Formula; Space group; Case; Functional; Result
MgS (magnesium monosulfide); P6_3mc, hexagonal; (10-10) surface, 10.4 Å thick film; HSE06@PBE; theoretical smallest direct gap 1.479 eV
MgMoN2; P63/mmc; Hf substituting for Mo, 25% Hf; r²SCAN; "lattice constant a 2.962 Å; lattice constant c 10.52 Å; mean distance from the doped site to its 6 nearest neighbours 2.163 Å; change in volume per atom 3.582 %"